crystalline SiO₂ in the α-cristobalite form, (101) face, with 4.9 F atoms/nm², ligand transfer F* + SiCl2(CH3)2 → Cl* + SiFCl(CH3)2, which hands Cl to a top Si atom (originally bonded to 3 O and 1 F), 1.63 nm² cell / rev-vdW-DF2//r²SCAN+rVV10 (remark: not checked against measurements) / adsorption energy of the unreacted molecule (negative = exothermic): -0.34 eV / reaction energy from the separated reactants to the separated products: 0.05 eV / reaction energy before product desorption, relative to the separated reactants: -0.20 eV / desorption energy of the volatile product: 0.25 eV
H-terminated Si(100)-(2×1), one H per dimer atom, etch step (*Si)2(*SiH)SiF + H2O(g) → (*Si)(*SiH)SiF(OH) + *SiH (H2O breaking the Si-Si back bond), 1.18 nm² cell / r²SCAN+rVV10 (remark: not checked against measurements) / adsorption energy of the unreacted molecule (negative = exothermic): -0.35 eV / energy change from the separated reactants to the product: -0.44 eV